Simulation summary

wurtzite ZnO (P63mc), Cu on Zn's site next to interstitial Li, charge 0, Cs symmetry by PBEsol at r2SCAN's lattice => mean Li–O distance (defect Li to 2 O neighbours) 1.855 Å